Ta$_3$WC$_4$ in Pm$\bar{3}$m / PBE / density of states within about 0.2 eV of the Fermi level 0.345 states/eV per atom / shear modulus (Hill average) 227.1 GPa / Young's modulus (Hill average) 556.7 GPa / elastic constant C11 773.2 GPa / elastic constant C12 120.6 GPa / elastic constant C44 177.6 GPa
Mo2SiGe3 in Amm2 / PBE+SOC / density of states within about 0.2 eV of the Fermi level 0.189 states/eV per atom
TiCrC$_2$ in R$\bar{3}$m, -3.6% [0001] uniaxial strain / PBEsol / density of states within about 0.2 eV of the Fermi level 0.572 states/eV per atom / mean Fermi velocity 2.733 10⁵ m/s / energy relative to the unstrained cell 18.24 meV/atom / uniaxial stress, positive in tension -17.63 GPa
C15 Laves phase BaPd2 in Fd-3m / TPSS (remark: doubtful) / density of states within about 0.2 eV of the Fermi level 0.218 states/eV per atom
ScSbSe$_2$Te$_2$ in P$\bar{6}$m2 / LDA (VWN) / density of states within about 0.2 eV of the Fermi level 0.648 states/eV per atom
TaVC in P$\bar{3}$m1, in the TaNbC lattice / r2SCAN / density of states within about 0.2 eV of the Fermi level 0.401 states/eV per atom
MgHfSi in P6$_3$/mmc / WC / density of states within about 0.2 eV of the Fermi level 0.715 states/eV per atom
In$_4$ISe$_2$S in Cm, at 1 GPa / LDA (VWN) / density of states within about 0.2 eV of the Fermi level 0.458 states/eV per atom
B2 RuAl in Pm-3m, at 2.5 GPa / LDA / density of states within about 0.2 eV of the Fermi level 0.738 states/eV per atom / mean Fermi velocity 5.905 10⁵ m/s
InTl$_3$C$_3$ in P$\bar{6}$m2 / PBEsol / density of states within about 0.2 eV of the Fermi level 0.196 states/eV per atom
PbSi$_3$C$_3$Sn in P3m1, [1$\bar{1}$00]–[0001] shear strain: +1.5% / rVV10 / density of states within about 0.2 eV of the Fermi level 0.213 states/eV per atom / energy relative to the unstrained cell -0.232 meV/atom / shear stress -0.255 GPa
ZrNbPt$_2$ in Amm2 / r2SCAN / density of states within about 0.2 eV of the Fermi level 0.533 states/eV per atom / mean Fermi velocity 3.998 10⁵ m/s